DFT results

DFT (r2SCAN) predicts that Tb3SbO7 (Cmcm, #63) has a K/μ of 1.80, a longitudinal speed of sound of 6.13 km s⁻¹, a shear wave velocity of 3.46 km s⁻¹, a mean sound velocity v_m of 3.85 km s⁻¹, a θ_Debye of 483 K and a theoretical minimum κ_L of 1.3 W/m-K.
DFT (r2SCAN) gives Mn3NiIr4 (Pmmm, #47) a reflectance (λ = 450 nm) of 67 %, a reflectance (λ = 550 nm) of 64 %, a reflectance (λ = 633 nm) of 62 % and a reflectance (λ = 650 nm) of 62 %.
hybrid DFT (HSE06) gives Ba4P2S (Fd-3m, #227) a calculated smallest valence-to-conduction band separation at the same k-point of 1.76 eV and a calculated band gap in the presence of spin-orbit coupling of 1.74 eV.
r²SCAN+rVV10 predicts that the 151Eu Mössbauer spectrum of Eu2Cd2As3 (C2/m, #12) has an average isomer shift relative to EuF3 of -10.7 mm/s.
DFT (r2SCAN) predicts that Mg4Pt15In (P4/mmm, #123) has a bare conduction-electron plasma energy E_p of 5.14 eV, a smallest principal Drude plasma energy ħω_p of 4.28 eV, a lowest plasmon energy of 19.83 eV, a negative of the ratio of the real to the imaginary part of the permittivity at 633 nm of 0.15, a solar absorptance α_s (opaque) of 32 % and a T_lum (film thickness 10 nm) of 15 %.
DFT (r2SCAN) gives RhTe (P63/mmc) a K_0 of 135 GPa.
r²SCAN+rVV10 gives Ba2YSe3 (C2/m, #12) a ΔE_f of -2.24 eV atom⁻¹.
DFT (r2SCAN) predicts that La12Ru3In2 (I4/mmm, #139) has a volume-specific absorption cross-section σ_abs/V of a small sphere in H₂O (400–700 nm) of 15 μm²/μm³ and a volume-specific absorption cross-section σ_abs/V of a small sphere in H₂O (700–1350 nm) of 4.0 μm²/μm³.
DFT (r2SCAN) gives CuZn4 (I4/m, #87) a L* of 91, an a* value of -1, a b* of 0.00 and a C*_ab of 1.
DFT (r2SCAN) predicts that Rh5In6 (Immm, #71) has a L* of 75, an a* value of 2, a b* of 6 and a C*_ab of 7.
DFT (r2SCAN) predicts that LiCuP4O12 (Cc, #9) has a volume per atom of 12.5 Å³ per atom.
DFT (r2SCAN) predicts that Au3AlBi (P-1, #2) has a Fermi-level DOS including spin-orbit effects of 0.29 per eV per atom.
r²SCAN+U gives NaCeScCl6 (C2/c, #15) a m_h* along b of 4.4 mₑ and a m* of holes at 12° from the a-axis of 12 mₑ.
DFT (r2SCAN) gives TaNb2W3 (P4/mmm, #123) an average QTAIM charge of Ta of 0.69 e, an average QTAIM charge of Nb of 0.68 e and an average QTAIM charge of W of -0.69 e.
DFT (r2SCAN) predicts that Y2Ni4GaSi3 (P-4m2, #115) has a Ga 4p orbital occupancy per atom of 2.4, a mean energy of the filled gallium 4p states measured from the Fermi level of -3.67 eV, a Si 3p orbital occupancy per atom of 3.1 and a mean energy of the filled silicon 3p states measured from the Fermi level of -3.50 eV.
DFT (r2SCAN) gives Pd15Cu4Au (P4/mmm, #123) a volume per atom of 14.4 Å³ per atom.